First-principles data

formula & case & method & remark & E_seg vs. substitutional solute in bulk Ru (E_seg < 0: segregation favored) [eV] \\
\hline
S at the (11-21)[1-100] symmetric tilt grain boundary of hcp Ru & solute replacing Ru at 1.9 Å from the GB plane, coverage of 1 atom per 0.84 nm² & DFT (r2SCAN) & this method missed its lab check & -1.05 \\